DFT results

amorphous InGaZnO4 with 6.9 OH per nm², surface O atom (bonded to 2 Zn, and to Zr of the adsorbate; 0.2 Å below the adsorbate-free surface's top heavy atom) beside the adsorbed product of the step O-ZrCl3* + H2O → O-ZrCl2(OH)* + HCl (earlier: ZrCl4 binds at O-H and loses Cl as HCl), coverage 0.86 per nm² by r2SCAN ΔSCF on r2SCAN+rVV10 geometries (remark: its lab check passed, but had no case like this; one small patch, and a learned potential made the glass; the surface is metastable, as it has a lower form; the product may have lower forms) => O 1s XPS peak position on a binding-energy scale zeroed at the adsorbate-free surface's vacuum level and calibrated with one measured line 534.87 eV, O 1s binding energy shift relative to the substrate peak 0.32 eV, O 1s initial-state shift vs. the substrate line 0.04 eV, final-state term of ΔE_B(O 1s) relative to the substrate peak 0.28 eV